Computed values

Calculations on a single In adatom on Pt(111) with r²SCAN+rVV10 (remark: the program warned about an electronic state) yield a distance to the nearest Pt atom (at its lowest site) of 2.72 Å, a height above the clean surface's outermost atom (at its lowest site) of 2.22 Å, a Bader charge (at its lowest site) of 0.66 e, a magnitude of its Hirshfeld spin moment (at its lowest site) of 0.00 μB and an energy in the hcp hollow less that in the fcc hollow of -0.009 eV.